Relaxed structures from a DFT study of Ti(N(CH3)2)4 adsorbed on Si-terminated C54-TiSi2(111) precovered with 3.9 N(CH3)2 per nm²

They can include metastable forms and reference structures, such as a clean host or a free molecule. Learned potentials proposed many of the starting structures, and made any amorphous part.

A slab (C14H42N7Si64Ti32), relaxed in rev-vdW-DF2 with the first 40 atoms held:
159
Lattice="13.9682 0 0 -5.9337 13.0041 0 0 0 30" pbc="T T F"
Si 10.981 0.555 6
Si 1.509 2.181 6
Si 6.006 3.806 6
Si 10.502 5.432 6
Si 1.03 7.057 6
Si 5.526 8.683 6
Si -3.946 10.308 6
Si 0.551 11.934 6
Si 8.08 1.548 6.934
Si -1.392 3.174 6.934
Si 3.104 4.799 6.934
Si 7.601 6.425 6.934
Si -1.871 8.05 6.934
Si 2.625 9.676 6.934
Si 7.122 11.301 6.934
Si -2.35 12.927 6.934
Ti 13.449 0.798 7.256
Ti 3.977 2.423 7.256
Ti 8.473 4.049 7.256
Ti -0.999 5.674 7.256
Ti 3.498 7.3 7.256
Ti 7.994 8.925 7.256
Ti -1.478 10.551 7.256
Ti 3.019 12.176 7.256
Ti 6.051 0.165 8.19
Ti 10.548 1.791 8.19
Ti 1.076 3.416 8.19
Ti 5.572 5.042 8.19
Ti 10.068 6.667 8.19
Ti 0.597 8.293 8.19
Ti 5.093 9.918 8.19
Ti -4.379 11.544 8.19
Si 1.948 1.04 8.512
Si 6.445 2.666 8.512
Si 10.941 4.291 8.512
Si 1.469 5.917 8.512
Si 5.965 7.542 8.512
Si -3.506 9.168 8.512
Si 0.99 10.793 8.512
Si 5.486 12.419 8.512
Si 8.486 0.46 9.446
Si 12.989 2.072 9.448
Si 3.521 3.709 9.445
Si -1.435 6.943 9.438
Si 3.032 8.578 9.433
Si 7.507 10.207 9.426
Si -1.948 11.836 9.436
Si 8.026 5.327 9.452
Si 4.332 1.306 9.729
Si 8.838 2.925 9.731
Si -0.626 4.533 9.71
Si 3.863 6.179 9.719
Si 8.345 7.798 9.682
Si -1.125 9.423 9.735
Si 7.876 12.677 9.739
Si 3.384 11.049 9.755
Si 10.946 0.671 10.575
Si 1.472 2.315 10.591
Si 5.961 3.944 10.582
Si 10.425 5.505 10.55
Si 0.976 7.151 10.583
Si 5.415 8.767 10.605
Si -3.996 10.408 10.579
Si 0.53 12.054 10.569
Ti 6.808 1.547 11.137
Ti 11.314 3.151 11.119
Ti 1.86 4.796 11.121
Ti 6.347 6.423 11.102
Ti -3.128 7.995 11.073
Ti 1.351 9.638 11.098
Ti 5.843 11.259 11.128
Ti -3.628 12.903 11.111
Ti 7.82 8.971 11.834
Ti 8.416 4.151 11.95
Ti -1.036 5.729 11.865
Ti 3.369 7.358 11.904
Ti 13.387 0.835 12.025
Ti 3.93 2.499 12.003
Ti -1.619 10.54 12.026
Ti 2.908 12.217 12.026
Si 4.777 0.069 12.119
Si 8.342 11.441 12.145
Si 9.296 1.752 12.169
Si -0.146 3.381 12.206
Si 4.34 5.043 12.217
Si 8.761 6.674 12.169
Si -0.633 8.183 12.16
Si 3.819 9.822 12.213
Si 11.026 0.141 12.923
Si 1.624 1.735 12.943
Si 6.131 3.435 12.94
Si 10.659 5.345 12.919
Si -3.973 9.724 12.902
Si 0.554 11.435 12.903
Si 1.142 6.808 13.209
Si 5.703 8.703 13.264
N 12.307 0.645 14.111
N 2.893 2.411 14.08
N 7.363 4.171 14.074
H 6.354 6.047 14.102
N -2.716 10.154 14.133
N 1.788 11.926 14.127
H 1.915 4.299 14.177
H 7.02 0.902 14.316
H 11.684 2.673 14.252
H -2.187 8.11 14.381
H -3.434 12.117 14.405
H 3.986 0.648 14.533
H 2.311 9.896 14.458
H 6.862 11.613 14.495
H 8.497 2.45 14.577
C 2.529 3.64 14.801
C 6.974 5.419 14.752
H -1.106 6.077 14.848
C 7.435 0.104 14.944
C 12.098 1.88 14.889
N 0.944 6.547 14.939
H 7.963 8.746 14.908
C 3.607 1.544 15.031
C 8.109 3.357 15.047
H 7.881 5.984 15.026
N 5.861 8.733 15.02
C -2.211 9.042 14.961
C 2.267 10.847 15.007
C -2.99 11.307 14.997
C 6.843 12.58 15.016
H 3.446 4.182 15.089
H -0.906 2.229 15.296
H 2.993 6.759 15.313
H -1.186 9.265 15.306
H 8.365 0.458 15.419
H 4.474 2.101 15.431
H 8.973 3.943 15.408
H 3.278 11.092 15.373
H 7.865 12.812 15.364
H 3.819 8.704 15.463
H -2.051 11.66 15.456
C -0.287 6.136 15.581
H 11.404 1.695 15.732
H 1.962 3.391 15.72
H 6.403 5.194 15.675
C 7.161 8.808 15.661
H 0.773 12.868 15.744
H -2.863 8.892 15.844
H -3.693 11.033 15.809
H 2.956 1.255 15.88
H 7.478 3.089 15.919
C 2.048 6.672 15.867
H 1.592 10.723 15.877
H 6.178 12.497 15.897
H -0.181 5.133 16.045
C 4.781 8.725 15.981
H 7.283 9.76 16.218
H -0.582 6.842 16.384
H 7.297 7.982 16.387
H 2.116 5.787 16.529
H 1.94 7.561 16.522
H 4.838 7.84 16.648
H 4.813 9.625 16.629
